formula & space group & system & method & remark & result \\
\hline
orthorhombic ScCoGa2 & Cmcm, orthorhombic & (001) slab, outermost layer Ga, subsurface ScCo & DFT (r2SCAN) & - & tensile surface stress averaged over directions 2.4 N/m \\
4H-SiC & P63mc & C on Si's site next to S on C's site & hybrid DFT (HSE06) & C_Si–S_C can rearrange into a lower defect & net spin moment (charge +1) 1 μB; net spin moment (charge 0) 0 μB \\
molybdenite (MoS2) & P6_3/mmc, hexagonal & P_S–Ti_Mo complex & DFT (r2SCAN) & P_S–Ti_Mo(-3) may not be converged & binding energy (positive if they attract) (P_S(-1) + Ti_Mo(-2) → P_S–Ti_Mo(-3)) -1.24 eV \\
trigonal CaCu2F9 & P321, trigonal & (01-11) slab, outermost layer F, subsurface 3 F, from the bulk band edges & DFT (r2SCAN) & The work function lies outside the usual range, so it may be wrong; The electron affinity lies outside the usual range, so it may be wrong & electron affinity 9.17 eV \\
perovskite InCrO3 & - & - & r2SCAN+U & - & volume 10.5 Å³ per atom \\
tetragonal WOF4 & I4, tetragonal & Ta_W defect & hybrid DFT (HSE06) & - & transition level above valence band (0/-1) 2.62 eV; transition level below conduction band (0/-1) 3.66 eV \\
orthorhombic Ir3Si4 & Pnma, orthorhombic & (100) slab, outermost layer half a layer of Si, subsurface Si and Ir & DFT (r2SCAN) & - & work function 4.86 eV \\
triclinic K4SnO4 & P-1, triclinic & Er_K defect, site 2i at 0.27 0.01 0.94, in the growth that favours it most & r2SCAN with HSE06 band edges & further charges may be stable & formation energy with Fermi level in mid gap 0.13 eV \\
monoclinic ordered Hf0.5Zr0.5O2 & Pc, monoclinic & Al_Zr–F_O complex, an ordered alloy & hybrid DFT (HSE06) & - & binding energy (positive if they attract) (Fermi level at mid-gap) 0.56 eV; binding energy (positive if they attract) (Fermi level at the conduction band's bottom) 0.25 eV; binding energy (positive if they attract) (between neutral defects) 4.80 eV \\
α-GeS & - & Ga_Ge defect & r2SCAN+rVV10 with HSE06 band edges & - & zero phonon line (electron capture at charge 0) 1.05 eV; relaxation energy (electron capture at charge 0) 0.28 eV; mean phonon energy (electron capture at charge 0) 29 meV; lower bound on the Huang Rhys factor (electron capture at charge 0) 9.8; classical barrier to nonradiative capture (electron capture at charge 0) 0.52 eV; emission peak if radiative (electron capture at charge 0) 0.76 eV \\
rhombohedral GdCuO2 & R-3m, rhombohedral & (01-15) slab, outermost layer half a layer of Cu, subsurface GdO2, from the bulk band edges & hybrid DFT (HSE06) & - & electron affinity 1.21 eV \\
monoclinic HfO2 & P21/c & S on O's site next to Si on Hf's site & hybrid DFT (HSE06) & some electrons of S_O–Si_Hf(-2) may be the host's own; a level of S_O–Si_Hf may be missing & transition level above valence band (0/-2) 5.36 eV; transition level below conduction band (0/-2) 0.33 eV \\
rhombohedral ordered Sr0.5Ca0.5F2 & R-3m, rhombohedral & F_i defect & r2SCAN with HSE06 band edges & - & emission width at 300 K (electron capture at charge 0) 0.94 eV \\
cubic ordered In0.75Al0.25Sb & P-43m, cubic & C_Sb defect, in the growth that favours it most & r2SCAN+rVV10 with HSE06 band edges & - & formation energy with Fermi level in mid gap 2.63 eV \\
hexagonal CaYPd4In2 & P-6m2, hexagonal & (10-11) slab, outermost layer In, subsurface Y & DFT (r2SCAN) & - & work function 3.43 eV \\
rutile ZnF2 & P42/mnm & - & r2SCAN with HSE06 band edges & only lower bounds & p type limit above valence band -0.52 eV; n type limit below conduction band -0.11 eV \\
tetragonal BeZnGe2As4 & I-4, tetragonal & v_Ge defect, site 2b at 0 0 0.5, in the growth that favours it most & r2SCAN with HSE06 band edges & further charges may be stable & formation energy with Fermi level in mid gap 1.72 eV \\
Ruddlesden–Popper La4Co3O10 & P21/c & (010) surface, ending in half a plane of O over O, pattern: 1 of 2 that end so & DFT (r2SCAN) & - & tensile surface stress averaged over directions 1.8 N/m \\
B2 ThTe & - & (100) slab, outermost layer half a layer of Te, subsurface Th & r2SCAN+rVV10 & - & work function 4.44 eV \\
tetragonal SrIrSi & P4/nmm, tetragonal & - & r2SCAN+rVV10 & - & states at Fermi level with spin-orbit coupling 0.43 per eV per atom \\
orthorhombic ordered Hg0.25Zn0.75Te & Pmn2_1, orthorhombic & - & r2SCAN+rVV10 & - & formation energy -0.43 eV per atom \\
MgCu2 & Fd-3m & (100) surface, ending in 2 Cu over Mg & DFT (r2SCAN) & - & work function 4.23 eV \\
hexagonal Y3Rh2AgIn3 & P-62m, hexagonal & (10-10) slab, outermost layer In, subsurface Rh & DFT (r2SCAN) & - & work function 4.03 eV \\
monoclinic ZrO2 & P21/c & N on O's site next to Nb on Zr's site & hybrid DFT (HSE06) & - & metastable transition level above valence band (+4/+3) 1.28 eV; metastable transition level below conduction band (+4/+3) 3.92 eV; metastable transition level above valence band (+3/+2) 1.57 eV; metastable transition level below conduction band (+3/+2) 3.63 eV; metastable transition level above valence band (+2/+1) 1.79 eV; metastable transition level below conduction band (+2/+1) 3.42 eV \\
NaCl-type LaP & - & Ca_La defect & hybrid DFT (HSE06) & - & transition level above valence band (0/-1) 0.00 eV; transition level below conduction band (0/-1) 0.13 eV \\
monoclinic SrAg2NiF6 & P2_1/c, monoclinic & (001) slab, outermost layer 2 F, subsurface SrNi, from the bulk band edges & r2SCAN+U & - & ionization energy 5.83 eV \\
thortveitite-type In2Si2O7 & - & (110) slab, outermost layer 2 O, subsurface In & DFT (r2SCAN) & - & filled surface states above valence top 0.28 eV; empty surface states below conduction bottom 0.35 eV; tensile surface stress averaged over directions 3.5 N/m \\
orthorhombic YVO4 & Cmcm, orthorhombic & small electron polaron & DFT (r2SCAN) & - & trapping energy 0.65 eV; level below conduction band 1.73 eV; distortion energy 1.08 eV; hopping barrier 0.37 eV \\
tetragonal LaAu3Si & I4mm, tetragonal & (001) slab, outermost layer 2 Au, subsurface Si & DFT (r2SCAN) & - & work function 4.37 eV \\
orthorhombic La3Pd4Si4 & Immm, orthorhombic & (114) slab, outermost layer Si, subsurface Si and LaPd & DFT (r2SCAN) & - & work function 3.54 eV \\
hexagonal antiperovskite Ba3SbN & - & v_N defect & r2SCAN+rVV10 with HSE06 band edges & further charges may be stable & unpaired electrons (charge +3) 0.00; unpaired electrons (charge +2) 1; unpaired electrons (charge +1) 0.00 \\
orthorhombic ordered ZnSn0.5Si0.5N2 & Pmn2_1, orthorhombic & O_N defect, site 2a at 0 0.68 0.33 & hybrid DFT (HSE06) & - & transition level above valence band (+1/0) 2.52 eV; transition level below conduction band (+1/0) 0.03 eV \\